Calculated properties

Formula; Symmetry; System; Functional; Remark; Result; lab value
gallium zinc oxide (amorphous, 2 Ga per 1 Zn); -; "O atom (bonded to 2 Ga and 1 Zn; 3.73 Å from the defect) at an O vacancy holding two H (charge +2; as one H on metal and a hydroxyl; the missing O was bonded to 2 Ga and 1 Zn; nearest metals Zn at 1.7 Å, Ga at 1.8 Å, Ga at 3.1 Å, Ga at 3.3 Å and Ga at 3.3 Å)"; DFT (r2SCAN); "not checked against measurements; a learned potential made the glass; includes a lasting rearrangement of the glass; without the cell's charged background, about 0.2 eV higher per unit of positive charge; with the core hole its sign may differ"; "initial-state O 1s binding-energy shift (relative to its element's mean in the defect-free film) 0.24 eV; initial-state O 1s binding-energy shift (relative to the same atom without the defect) 0.46 eV"; -
bare 4H-SiC(11-20); -; C atom (bonded to 3 H and O) of intact adsorbed MeOH, coverage 0.93 per nm²; HSE06 ΔSCF on r2SCAN+rVV10 geometries; "not checked against measurements; at best metastable, as a reacted form is lower; less sure, as electrons probably drifted into a level that the hole pulls down"; core-level C 1s binding-energy shift (relative to C bonded to 3 H and O in gaseous MeOH) -0.28 eV; -
ordered Hf0.5Zr0.5O2; Pc, monoclinic; (N_O + Ta_Hf) complex, polar orthorhombic phase, Hf and Zr in alternate (001) planes, charge +2, on the O site with 2 Hf at 2.04 to 2.13 Å and 1 Zr at 2.17 Å, atom: N with 1 O at 1.55 Å, 1 Ta at 2.13 Å, 1 Hf at 2.18 Å and 1 Zr at 2.33 Å, part of the defect; PBEsol ΔSCF on r2SCAN geometries; such values missed their lab check; core-level N 1s binding-energy shift (relative to N on O's site at charge -1) 2.98 eV; -
gas-phase ion-pair formation e⁻ + PdMe2(PMe3) → PdMe(PMe3)⁺ + CH3⁻ + e⁻; -; -; r2SCAN-D4//ωB97X-D3(BJ); not checked against measurements; thermochemical threshold energy at 0 K 7.81 eV; -
hydroxylated rutile SnO2(110), with 4.7 terminal OH and 4.7 bridging OH per nm², after replacing 2.3 OH per nm² by Br; -; 1.29 nm² cell; r2SCAN+rVV10; sensitive to the slab's thickness; "highest occupied level of the slab's upper half (relative to vacuum) -7.32 eV; lowest unoccupied level of the slab's upper half (relative to vacuum) -5.68 eV"; -
gas-phase ligand exchange Ru(Me-amd)2(CO)2 + BCl3 → Ru(Me-amd)Cl(CO)2 + BCl2N(C(CH3)(NCH3))(CH3); -; Me-amd: N,N'-dimethylacetamidinate; r2SCAN-D4//ωB97X-D3(BJ); not checked against measurements; transition-state enthalpy at 298 K (relative to the separated reactants, singlet path, step 1 of 2) -55.8 kJ/mol; -
OH-functionalized Si(111) surface with one group bonded to each top-layer Si; -; band of the Si-O stretch of OH bonded to Si (5 modes per cell) at the reacting site before the step O-H* + MoO2Cl2 → O-MoO2Cl* + HCl, in-plane cell area of 1.2 nm²; rev-vdW-DF2; "not checked against measurements; an idealized termination"; infrared intensity (per cell, field normal to the surface) 190 km/mol; -
Na_Ti in a-Ti38B25N37; -; sample mean, one value per site; PBEsol on r2SCAN geometries; "not checked against measurements; a learned potential made the glass; some hops don't start from their lowest state; only 1 site gave a value; sites were chosen for an easy hop of the host's atom"; "binding energy to a neighbouring Ti vacancy (positive if they attract) -0.02 eV; barrier to hop into a neighbouring Ti vacancy 0.06 eV; activation energy of the vacancy hop relative to Ti's own (barrier difference less binding) -1.48 eV"; -
2H-phase WSe2 (P63/mmc) with 4.17% Mo-for-W substitution (dopant concentration 6.7×10²⁰ cm⁻³); -; bulk layered compound, periodic impurities in the neutral charge state, lattice vectors from r2SCAN+rVV10 before doping, SOC off; r2SCAN on r2SCAN+rVV10 geometries; not checked against measurements; "shift of the valence band edge on doping (aligned at the host's cores) -0.004 eV; spectral weight kept by the valence band edge 100 %; share of the valence band edge on Mo 4.1 %; shift of the conduction band edge on doping (aligned at the host's cores) -0.010 eV; spectral weight kept by the conduction band edge 99 %; share of the conduction band edge on Mo 7.7 %"; -
Al(N(CH3)2)2(CH3) adsorbed on Al-terminated D023-ZrAl3(110); -; -; rev-vdW-DF2; this method missed its lab check on binding energies; "harmonic free energy of adsorption at 10 Pa (200 °C) -1.18 eV; harmonic free energy of adsorption at 10 Pa (300 °C) -0.85 eV; harmonic free energy of adsorption at 10 Pa (400 °C) -0.52 eV"; -
a Si dangling bond (backed by two N and one O) with added S near the interface of Si4O5N2 on Si(001); -; 1.9 Å into the amorphous Si4O5N2 from interface 1; hybrid DFT (HSE06); "one site in one model; a lower structure may be missing; this method missed its lab check"; transition level above valence band of Si (0/-1) 0.46 eV; -
gaseous BiOF; -; name: fluorooxobismuth; binary-encounter-Bethe (BEB) theory on G0W0 levels//ωB97X-D3(BJ); not checked against measurements; "total electron-impact ionization cross section at 100 eV 7.20 Å²; total electron-impact ionization cross section at 200 eV 5.98 Å²; total electron-impact ionization cross section at 500 eV 3.66 Å²; total electron-impact ionization cross section at 1000 eV 2.25 Å²"; -
TMS-functionalized α-cristobalite SiO2(101) with 2.4 O-TMS and 2.4 OH per nm²; -; "N atom (in a molecule with no bond to the surface; bonded to 3 H; accepting an H bond from O, donating an H bond to O) of intact adsorbed NH3, coverage 0.61 × 10¹⁴ cm⁻²"; HSE06 ΔSCF on r2SCAN+rVV10 geometries; "not checked against measurements; one of several forms of this termination"; core-level N 1s binding-energy shift (relative to N bonded to 3 H in gaseous NH3) -1.05 eV; -
polar orthorhombic (Pca21) ZrO2 with Y on 6.25% of the cation sites and Cl on 3.12% of the anion sites; -; stress-free, one quasi-random Zr30Y2O62Cl2 cell; hybrid DFT (HSE06); not checked against measurements; mean optical permittivity 4.67; -
bare AlN(10-10); -; "surface N atom (bonded to 3 Al, and to Si of the adsorbate; 0.1 Å above the adsorbate-free surface's top heavy atom; one of 2 alike) beside reacted trisilylamine (split into H7NSi3 (on N) and 2 × H (on Al)), coverage 1.08 per nm²"; PBEsol ΔSCF on r2SCAN+rVV10 geometries; "its lab check passed, but had no case like this; other products may be lower"; "core-level N 1s binding energy (from the vacuum level of the adsorbate-free surface, calibrated to one measured line) 402.33 eV; core-level N 1s binding-energy shift (relative to the substrate's own line) 0.98 eV"; -
reaction Rh(EtCp)(cod)* + O* → Rh(cod)* + cyclo[C(CH2CH3)CH(O)CHCHCH]* on Rh(100); -; cod: 1,5-cyclooctadiene; r2SCAN+rVV10//rev-vdW-DF2; "the same calculation in rev-vdW-DF2 missed its lab check; an adsorbed state has a lower form, perhaps behind a barrier; only an estimate, as no saddle converged"; activation barrier from the separately adsorbed reactants 0.71 eV; -
Pca2₁ HfO2 with Sc on 6.25% and Mo on 3.12% of the cation sites; -; zero stress, one Hf29Sc2MoO64 special quasirandom structure (SQS); DFT-PBEsol; not checked against measurements; mean optical permittivity 5.30; -
amorphous Ga-Zn oxide (Ga:Zn = 1:5); -; "Zn atom (bonded to 4 O; 3.87 Å from the defect) at an O vacancy holding one H (charge -1; as H on metal; the missing O was bonded to 5 Zn; nearest metals Zn at 2.0 Å, Zn at 2.0 Å, Zn at 2.2 Å, Zn at 2.4 Å and Zn at 2.5 Å)"; HSE06 on r2SCAN geometries; "such values missed their lab check; a learned potential made the glass; it may ionize in a larger cell; metals trap two of the electrons, and in HSE06 such forms are almost never as stable as charge +1"; quadrupole coupling C_Q of ⁶⁷Zn -12.2 MHz; -
ligand exchange in water (C6H15NO3 + [Ce(H2O)8]³⁺ ⇌ [Ce(C6H15NO3)(H2O)5]³⁺ + 3 H2O); -; ligand, in any protonation state: triethanolamine; ωB97M-V/C-PCM//B3LYP-D4 with no outer waters; the same calculation in ωB97M-V/SMD missed its lab check; log10 of the binding constant at 25 °C 9.7; -
monoclinic hafnium(IV) oxide; -; (Zr_Hf + Cu_i) complex, charge state +1; DFT (r2SCAN); such values missed their lab check; "initial-state O 1s binding-energy shift from the perfect crystal (one atom 3.0 Å from the defect's centre) 0.34 eV; initial-state O 1s binding-energy shift from the perfect crystal (one atom 3.1 Å from the defect's centre) 0.28 eV; initial-state O 1s binding-energy shift from the perfect crystal (one atom 3.2 Å from the defect's centre) 0.27 eV; initial-state O 1s binding-energy shift from the perfect crystal (one atom 3.6 Å from the defect's centre) 0.15 eV; initial-state O 1s binding-energy shift from the perfect crystal (one atom 3.8 Å from the defect's centre) 0.31 eV"; -
amorphous mixed oxide of indium, gallium and zinc in the atomic proportions 3:1:1; -; O atom (bonded to 2 In and 1 Ga at 1.87 to 2.03 Å), non-defective cell, melt-quench realization 7; HSE06 on r2SCAN geometries; "such values missed their lab check; a learned potential made the glass"; quadrupole coupling C_Q of ¹⁷O 5.66 MHz; -
hexagonal gallium mononitride; -; (Mn_Ga + Sc_Ga) complex, charge +2, spin 1, about Cs symmetry, nucleus: Sc with 4 N at 2.04 to 2.14 Å, part of the defect, 3.18 Å from the atom with the most spin; hybrid DFT (HSE06); transition-metal guests' couplings missed their lab check; "isotropic ⁴⁵Sc hyperfine coupling a 8.68 MHz; axial ⁴⁵Sc hyperfine coupling b (A∥ = a + 2b) 0.82 MHz"; -
ZrC; Fm-3m; (210) surface, 15.8 Å slab, with a stepped cut in a cell of 4.71 × 10.54 Å; DFT (r2SCAN); -; work function 3.8 eV; ZrC (Fm-3m): work function 3.8 eV
La on Hf's site near the interface of monoclinic HfO2(001) on amorphous SiO2; -; 0.9 Å into monoclinic HfO2 from interface 2, site bonded to 7 O; hybrid DFT (HSE06); "one site in one model; a metastable level; involves a charge at which the stack's own anions bond to each other; this method missed its lab check; includes rebonding"; mass-weighted displacement ΔQ between the charge states (+1/0) 7.9 amu^½ Å; -